Co4MoTi5 [P4/mmm, No. 123], (110) plane strained biaxially by -0.75% / PBEsol / calculated band gap 0.00 eV
CaCd2Sb2 [P-3m1], at 4 GPa / WC / calculated band gap 0.22 eV
alpha-WO3 [P4/ncc, No. 130], under uniaxial strain of -1.5% in the [110] direction / DSH / calculated band gap 3.10 eV; vs measured: WO3 (P21/c): band gap 2.8 eV (n-type)
AgKC2 [P4/mmm, No. 123] / LDA / calculated band gap 2.07 eV
Ag2Cu3Sr [Imm2, No. 44] / PBEsol+D3(BJ) / calculated band gap 0.00 eV
CoFe2 [Fd-3m, No. 227] / HSE06 / calculated band gap 0.00 eV
IrBaCsH6 [F-43m, No. 216] / r2SCAN / calculated band gap 3.13 eV
CuLuO2 [R-3m, No. 166], (10-10) plane strained biaxially by +1% / BLYP / calculated band gap 2.21 eV